Calculations on intermetallic Ir4Pt3 [Imm2, no. 44] with PBEsol yield a mean atomic volume of 14.5 Å3/atom.
Calculations on intermetallic ScTaRu [Pmmm, no. 47] with r2SCAN yield a mean atomic volume of 17.3 Å3/atom.
With PBEsol, we obtain for CuHgAlTe3 (copper mercury aluminum telluride) [Cm, no. 8] a mean atomic volume of 29.1 Å3/atom.
Calculations on intermetallic TiCo5 [F-43m, no. 216] with optB86b-vdW (remark: doubtful) yield a mean atomic volume of 11.5 Å3/atom.
With SevenNet-l3i5 (machine-learned potential), we obtain for HoCoC (holmium cobalt carbide) [P42/mmc, no. 131] a mean atomic volume of 14.9 Å3/atom.
Calculations on LiCa2AgCl6 (lithium calcium silver chloride) [R3, no. 146] (biaxial ε∥ = +1%, (0001) plane) with optPBE-vdW yield a mean atomic volume of 25.3 Å3/atom.
Calculations on intermetallic Co2Pt2Ni3Al7 [P4/mmm, no. 123] with r2SCAN yield a mean atomic volume of 12.4 Å3/atom.
With PBEsol, we obtain for WTi3O8 (tungsten titanium oxide) [Immm, no. 71] (biaxial ε∥ = -1.2%, (001) plane) (remark: doubtful) a mean atomic volume of 10.4 Å3/atom.
Calculations on MgPb3S3Se [R3m, no. 160] with AM05 yield a mean atomic volume of 24.5 Å3/atom.
Calculations on Ti4SnS10 (titanium tin sulfide) [C2/m, no. 12] with rev-vdW-DF2 yield a mean atomic volume of 19.9 Å3/atom.
With r2SCAN, we obtain for intermetallic Mn4Bi3 [C2/m, no. 12] (remark: doubtful) a mean atomic volume of 23.1 Å3/atom.
With PBEsol, we obtain for intermetallic MoCu8 [I4/mmm, no. 139] a mean atomic volume of 11.9 Å3/atom.
With PBEsol, we obtain for MgCd2Zn4Te7 (magnesium cadmium zinc telluride) [R3m, no. 160] a mean atomic volume of 30.4 Å3/atom.
With MACE-MPA-0 (machine-learned potential), we obtain for CuAu5In2 [Pmm2] a mean atomic volume of 18.3 Å3/atom.
With HSE06, we obtain for NbV4Rh [F-43m] (+3% uniaxial strain along [001]) a mean atomic volume of 14.1 Å3/atom.
With r2SCAN, we obtain for Ti3NbN [Pm-3m] a mean atomic volume of 14.5 Å3/atom.